Calculated properties

Within SevenNet-l3i5 (machine-learned potential), Cs3KF4 (space group R3m) is found to have a formation energy of -2.67 eV/atom.
Within TM, C22H12N2O2S (space group P-1) (remark: doubtful) is found to have a mean electron effective mass of 5.47 m_e.
Within MACE-MPA-0 (machine-learned potential), SnSi₆CGe₆ (space group R3m) is found to have a volume of 21.0 Å³/atom.
PdCo₂Fe₂Ni₂ (space group Cm) (ordering with R3m symmetry, 25% of pairs unlike) was studied in r2SCAN (remark: doubtful: it includes the strain energy of another functional's geometry), where its energy relative to the Pm order with 46% unlike pairs equals 14.90 meV/atom.